Computed values

Q: What does LAK with a full core hole on r²SCAN geometries give for an O atom (neighbours Ga at 1.81 Å (which has 4 O), Ga at 1.85 Å (4 O), Zn at 2.08 Å (4 O)) in amorphous InGaZnO4 (defect-free, quenched sample 5, 1 eV broadening, energy scale calibrated to ZnO's measured peak) (remark: not checked against measurements; a learned potential made the glass)?
A: The peak cross-section of the O K-edge absorption (the only peak) is 1.34 Mb.